At the r²SCAN-D4//ωB97X-D3(BJ) level, the gas-phase dissociative electron attachment e⁻ + ZnH(OtBu) → ZnH⁻ + OtBu (remark: not checked against measurements) shows a thermochemical threshold energy at 0 K of 2.91 eV. At the r²SCAN-D4//ωB97X-D3(BJ) level, the gas-phase ion-pair formation e⁻ + Ta(NtBu)(NMe2)2 → Ta(NtBu)(NMe2)⁺ + NMe2⁻ + e⁻ (remark: not checked against measurements) shows a thermochemical threshold energy at 0 K of 9.33 eV. At the B2GP-PLYP-D3(BJ)//ωB97X-D3(BJ) level, the gas-phase ion-pair formation e⁻ + BH(NH3) → B(NH3)⁺ + H⁻ + e⁻ (remark: not checked against measurements; a ground state's spin is unsure) shows a thermochemical threshold energy at 0 K of 8.95 eV. According to PBE0-D3(BJ)//ωB97X-D3(BJ), the gas-phase dissociative ionization e⁻ + ReO3F → ReO3⁺ + F + 2 e⁻ (remark: not checked against measurements) has a thermochemical threshold energy at 0 K of 15.98 eV. At the CCSD(T)//ωB97X-D3(BJ) level, the gas-phase electron-impact dissociative ionization Co(CO) + e⁻ → CO⁺ + Co + 2e⁻ (remark: not checked against measurements) shows a thermochemical threshold energy at 0 K of 15.32 eV. At the ωB97M-V//ωB97X-D3(BJ) level, the gas-phase dissociative electron attachment e⁻ + SiCp → Si + Cp⁻ (remark: not checked against measurements) shows a thermochemical threshold energy at 0 K of 1.30 eV. At the B2GP-PLYP-D3(BJ)//ωB97X-D3(BJ) level, the gas-phase dissociative electron attachment e⁻ + SnH2(NMe3) → SnH2⁻ + NMe3 (remark: not checked against measurements) shows a thermochemical threshold energy at 0 K of -0.01 eV. According to PBE0-D3(BJ)//ωB97X-D3(BJ), dissociative electron attachment to gas-phase TiOI₂ yielding O⁻ and TiI₂ (remark: not checked against measurements) has a thermochemical threshold energy at 0 K of 4.86 eV.